DFT results

HSE06+D3(BJ) gives C₆H₇NO₃ in #11 (at 1.5 GPa) a computed Eg^dir of 4.344 eV.
LDA gives BaZn2O3 in Immm a me* of 0.31 m_0.